Relaxed structures from a DFT study of CH3N(CH3)CH2CH2NCH3 adsorbed on Al-terminated NiAl(100)

They can include metastable forms and reference structures, such as a clean host or a free molecule. Learned potentials proposed many of the starting structures, and made any amorphous part.

A slab (Al48C5H13N2Ni36), relaxed in rev-vdW-DF2 with the first 48 atoms held:
104
Lattice="10.3862 0 0 -3.9947 9.5872 0 0 0 25" pbc="T T F"
Al 1.997 0.4 6
Al 5.992 1.198 6
Al -0.399 1.997 6
Al 3.595 2.796 6
Al 7.59 3.595 6
Al 1.198 4.394 6
Al 5.193 5.193 6
Al -1.198 5.992 6
Al 2.796 6.791 6
Al 6.791 7.59 6
Al 0.399 8.389 6
Al 4.394 9.188 6
Ni 0 0 7.44
Ni 3.995 0.799 7.44
Ni 7.989 1.598 7.44
Ni 1.598 2.397 7.44
Ni 5.593 3.196 7.44
Ni -0.799 3.995 7.44
Ni 3.196 4.794 7.44
Ni 7.19 5.593 7.44
Ni 0.799 6.392 7.44
Ni 4.794 7.19 7.44
Ni -1.598 7.989 7.44
Ni 2.397 8.788 7.44
Al 1.997 0.4 8.881
Al 5.992 1.198 8.881
Al -0.399 1.997 8.881
Al 3.595 2.796 8.881
Al 7.59 3.595 8.881
Al 1.198 4.394 8.881
Al 5.193 5.193 8.881
Al -1.198 5.992 8.881
Al 2.796 6.791 8.881
Al 6.791 7.59 8.881
Al 0.399 8.389 8.881
Al 4.394 9.188 8.881
Ni 0 0 10.321
Ni 3.995 0.799 10.321
Ni 7.989 1.598 10.321
Ni 1.598 2.397 10.321
Ni 5.593 3.196 10.321
Ni -0.799 3.995 10.321
Ni 3.196 4.794 10.321
Ni 7.19 5.593 10.321
Ni 0.799 6.392 10.321
Ni 4.794 7.19 10.321
Ni -1.598 7.989 10.321
Ni 2.397 8.788 10.321
Al 7.609 3.555 11.746
Al 5.178 5.205 11.742
Al 1.981 0.39 11.784
Al 5.975 1.193 11.765
Al -0.401 1.972 11.765
Al 3.577 2.811 11.781
Al 1.21 4.435 11.804
Al -1.143 5.999 11.77
Al 2.777 6.805 11.792
Al 6.821 7.59 11.754
Al 0.399 8.392 11.798
Al 4.362 9.184 11.761
Ni 5.61 3.23 13.122
Ni 7.251 5.536 13.132
Ni 1.578 2.432 13.231
Ni -0.797 3.915 13.186
Ni 4.806 7.195 13.205
Ni 6.297 9.556 13.22
Ni 3.901 0.805 13.32
Ni 7.995 1.533 13.325
Ni 3.19 4.887 13.348
Ni -1.517 7.965 13.327
Ni 2.373 8.824 13.29
Ni 0.888 6.5 13.485
Al 5.934 1.297 14.538
Al 5.284 5.172 14.546
Al -1.195 5.888 14.539
Al 6.833 7.535 14.517
Al 1.868 0.404 14.586
Al 3.611 2.851 14.603
Al 7.586 3.578 14.627
Al -0.395 1.982 14.665
Al 1.178 4.39 14.66
Al 2.918 6.898 14.726
Al 4.402 9.125 14.697
Al 0.368 8.476 14.774
N 3.677 8.045 16.301
H 6.325 0.061 16.551
H 5.325 6.747 16.694
N 0.23 8.414 17.015
H -0.586 6.454 17.121
H -1.793 7.777 17.079
C 2.714 8.791 17.138
H 2.892 0.462 17.215
C 4.591 7.357 17.241
H 4.605 0.921 17.254
H 1.662 6.9 17.306
C -0.817 7.47 17.478
C 3.885 0.159 17.579
C 1.525 7.954 17.607
H 4.031 6.682 17.914
H 5.142 8.092 17.856
H 3.248 9.235 17.996
H -0.85 7.464 18.583
H 3.87 0.101 18.683
H 1.413 7.976 18.708

A slab (Al48C5H13N2Ni36), relaxed in rev-vdW-DF2 with the first 48 atoms held:
104
Lattice="10.3862 0 0 -3.9947 9.5872 0 0 0 25" pbc="T T F"
Al 1.997 0.4 6
Al 5.992 1.198 6
Al -0.399 1.997 6
Al 3.595 2.796 6
Al 7.59 3.595 6
Al 1.198 4.394 6
Al 5.193 5.193 6
Al -1.198 5.992 6
Al 2.796 6.791 6
Al 6.791 7.59 6
Al 0.399 8.389 6
Al 4.394 9.188 6
Ni 0 0 7.44
Ni 3.995 0.799 7.44
Ni 7.989 1.598 7.44
Ni 1.598 2.397 7.44
Ni 5.593 3.196 7.44
Ni -0.799 3.995 7.44
Ni 3.196 4.794 7.44
Ni 7.19 5.593 7.44
Ni 0.799 6.392 7.44
Ni 4.794 7.19 7.44
Ni -1.598 7.989 7.44
Ni 2.397 8.788 7.44
Al 1.997 0.4 8.881
Al 5.992 1.198 8.881
Al -0.399 1.997 8.881
Al 3.595 2.796 8.881
Al 7.59 3.595 8.881
Al 1.198 4.394 8.881
Al 5.193 5.193 8.881
Al -1.198 5.992 8.881
Al 2.796 6.791 8.881
Al 6.791 7.59 8.881
Al 0.399 8.389 8.881
Al 4.394 9.188 8.881
Ni 0 0 10.321
Ni 3.995 0.799 10.321
Ni 7.989 1.598 10.321
Ni 1.598 2.397 10.321
Ni 5.593 3.196 10.321
Ni -0.799 3.995 10.321
Ni 3.196 4.794 10.321
Ni 7.19 5.593 10.321
Ni 0.799 6.392 10.321
Ni 4.794 7.19 10.321
Ni -1.598 7.989 10.321
Ni 2.397 8.788 10.321
Al 1.19 4.429 11.746
Al 1.987 0.392 11.77
Al 5.987 1.171 11.766
Al -0.396 1.962 11.757
Al 3.603 2.77 11.756
Al 7.578 3.621 11.759
Al 5.206 5.217 11.778
Al -1.205 6.011 11.777
Al 2.825 6.806 11.784
Al 6.8 7.598 11.805
Al 0.383 8.385 11.778
Al 4.385 9.158 11.802
Ni -0.801 3.968 13.131
Ni 7.987 1.622 13.177
Ni 1.584 2.466 13.158
Ni 5.6 3.163 13.174
Ni 3.181 4.747 13.174
Ni 4.013 0.759 13.306
Ni 0.832 6.437 13.293
Ni -1.573 8.001 13.338
Ni 2.289 8.772 13.312
Ni 7.18 5.633 13.364
Ni 4.933 7.192 13.409
Ni 6.327 9.556 13.373
Al 1.962 0.512 14.508
Al 6.019 1.244 14.627
Al -0.406 2.046 14.606
Al 3.587 2.784 14.624
Al 7.608 3.581 14.618
Al 1.189 4.398 14.624
Al 5.149 5.088 14.569
Al -1.148 5.904 14.563
Al 2.867 6.744 14.566
Al 4.283 9.218 14.613
Al 6.897 7.627 14.804
Al 0.368 8.381 14.794
N 0.189 8.356 16.644
H -1.589 9.452 16.673
N 6.978 7.625 17.005
H 6.702 5.521 17.136
H 5.19 6.485 17.142
H -1.573 6.588 17.111
H 2.139 7.697 17.076
H 0.417 0.161 17.229
C -1.053 8.694 17.29
H 5.274 8.856 17.281
C 6.227 6.442 17.504
C -2.01 7.502 17.552
C 1.146 7.761 17.555
C 6.33 8.829 17.589
H 0.878 6.73 17.873
H -0.854 9.209 18.253
H 1.262 8.377 18.471
H 6.228 6.438 18.609
H -2.116 7.324 18.64
H 6.388 8.782 18.692
